{"formula": "GeSi5N8", "sg": "R-3m, No. 166", "xc": "SevenNet-0+D3(BJ) (machine-learned potential)", "cell volume per atom [Å³/atom]": 9}